First-principles data

Q: What does HSE06 ΔSCF on r²SCAN+rVV10 geometries give for a surface Hf atom (bonded to 6 O, and to F of the adsorbate; 1.2 Å below the adsorbate-free surface's top heavy atom) beside intact adsorbed hexafluorobutadiene on clean monoclinic HfO2(-111) surface (adsorbed at a surface density of 0.76 × 10¹⁴ per cm²) (remark: its lab check passed, but had no case like this; at best metastable, as a reacted form is lower; less sure for a transition metal in a compound)?
A: The Hf 4f7/2 binding energy shift relative to the substrate peak is 0.35 eV.

Q: What does RPBE ΔSCF on r²SCAN+rVV10 geometries give for a Hf atom (bonded to 4 N) of intact adsorbed Hf(NEtMe)4 on bare W(110) slab (adsorbed at a surface density of 0.67 × 10¹⁴ per cm²) (remark: not checked against measurements; less sure for a transition metal in a compound)?
A: The core-level Hf 4f7/2 binding-energy shift (relative to Hf bonded to 4 N in gaseous Hf(NEtMe)4, after adding the adsorbate-free surface's work function) is -0.18 eV.

Task: estimate the PBEsol ΔSCF on r²SCAN+rVV10 geometries result for a Hf atom (bonded to 3 N and 5 C) of intact adsorbed HfCp(NMe2)3 on bare Pd(111) (coverage 0.95 per nm²) (remark: not checked against measurements; less sure for a transition metal in a compound).
Answer: core-level Hf 4f7/2 binding-energy shift (relative to Hf bonded to 3 N and 5 C in gaseous HfCp(NMe2)3, after adding the adsorbate-free surface's work function) 0.97 eV

Q: What does r²SCAN ΔSCF on r²SCAN+rVV10 geometries give for a Hf atom (in C12H27HfO3; bonded to 3 O, and to 2 O of the surface) of reacted Hf(OtBu)4 (split into C12H27HfO3 (on O) and C4H9O (on Mo)) on Mo(110), with half a layer of O in threefold hollows (2×1) (coverage 0.55 per nm²) (remark: not checked against measurements; other products may be lower; less sure for a transition metal in a compound)?
A: The core-level Hf 4f7/2 binding-energy shift (relative to Hf bonded to 4 O in gaseous Hf(OtBu)4, after adding the adsorbate-free surface's work function) is -0.03 eV, the initial-state part of the Hf 4f7/2 shift (relative to Hf bonded to 4 O in gaseous Hf(OtBu)4, after adding the adsorbate-free surface's work function) is 1.77 eV and the final-state (screening) part of the Hf 4f7/2 shift (relative to Hf bonded to 4 O in gaseous Hf(OtBu)4, after adding the adsorbate-free surface's work function) is -1.80 eV.